Computed values

According to transition-state theory on rev-vdW-DF2//r2SCAN+rVV10, the reaction O-H* + Ru(dmbd)(CO)3 → O-Ru(CO)3(dmbd·H)* (Ru(dmbd)(CO)3 = tricarbonyl(2,3-dimethylbutadiene)ruthenium) on methylated amorphous SiO2 (a model of SiOCH), with 2.8 Si-CH3 and 1.4 OH per nm² (1.45 nm² cell, gas at 10 Pa) (remark: this method missed its lab check on sticking probabilities; a lower path may exist; one patch of a glass that a learned potential made; the product can fall back, so it assumes a further step that takes 1 s; the slab may have a lower form) has a log10 of the net turnover frequency in s⁻¹ at 150 °C, neglecting competing reactions of -10.1, a log10 of the net turnover frequency in s⁻¹ at 250 °C, neglecting competing reactions of -10.9, a log10 of the net turnover frequency in s⁻¹ at 350 °C, neglecting competing reactions of -11.6 and a log10 of the net turnover frequency in s⁻¹ at 450 °C, neglecting competing reactions of -12.0.